First-principles data

crystal  space group  system  method  remark  substitutional energy [eV]
chalcopyrite ZnGeP2  I-42d  Sn substituting for P, 1 in 16  PBEsol  -  1.54
Ga2Al4PAs5  P3m1  Si_As (site 5 of 5), 1 in 15  SevenNet-l3i5 (machine-learned potential)  -  1.80
ordered Sn0.125Si0.875  P-43m  P_Si (next to 4 Si), 1 in 28  PET-OMAD-S (machine-learned potential)  -  0.20
ordered Ge1.5Si1.5N4  R3  In_Ge, 1 in 6  MACE-MPA-0 (machine-learned potential)  -  1.93
TiMoN2  P3m1  In_Mo (site 2 of 2), 1 in 8  PBEsol  -  3.77
Sn2GeSeTe2  P3m1  S_Te (6-fold site), 1 in 8  PET-OMAD-S (machine-learned potential)  -  -0.25
bcc Fe  Im-3m  Co substituting for Fe, 1 in 32  r2SCAN  doubtful: it includes the strain energy of another functional's geometry  -0.61
InGaNAs  R3m  O_N, 1 in 7  PBE  -  -2.42
SnReS4  P-6m2  Sb_S (next to 3 Re), 1 in 16  r2SCAN+rVV10  doubtful: it includes the strain energy of another functional's geometry  0.53
GeFe2O4  I4_1/amd  Sb_Ge, 1 in 4  vdW-DF2  doubtful: it includes the strain energy of another functional's geometry  1.70
Cd3Zn3S4Se2  P3m1  Cl_S (site 1 of 4), 1 in 12  PBE+D3(BJ)  doubtful: it includes the strain energy of another functional's geometry  0.87
2H-WSSe  -  Cl_Se, 1 in 8  PBE+D3(BJ)  -  0.98
Heusler LiPd2Ge  Fm-3m  Co substituting for Pd, 1 in 16  PBEsol  -  1.00
GeSiO4  Cmmm  Sb substituting for Si, 1 in 4  PBE  doubtful  5.76
Ti3Al5  Pmmm  Sn_Al (site 1 of 4), 1 in 20  PET-OMAD-S (machine-learned potential)  -  0.13
ZrTi2N3  P-3m1  Bi_Zr, 1 in 4  r2SCAN  -  8.23
half-Heusler VCoSb  -  W_V, 1 in 8  SCAN  doubtful: it includes the strain energy of another functional's geometry  1.36
Cd2AsBr  P3m1  Sb_Cd (4-fold site), 1 in 18  PBEsol  -  0.96
Mo6IrAu  Pm-3  In_Au, 1 in 4  r2SCAN+D3(BJ)-ATM  -  -0.13
B27 TiSi  -  As_Si, 1 in 16  r2SCAN  doubtful: it includes the strain energy of another functional's geometry  0.25
tetragonal AgInSe2  -  Cd_In, 1 in 8  PBE  -  0.66
HfSn3O8  Pmmm  Ga_Sn (site 2 of 3), 1 in 6  PBEsol  -  1.76
SiSSe  -  Bi_Se in a sheet, 1 in 12  PBE+D3(BJ)  doubtful: it includes the strain energy of another functional's geometry  2.27
rock-salt LaO  Fm-3m  N_O, 1 in 16  AM05  doubtful: it includes the strain energy of another functional's geometry  2.46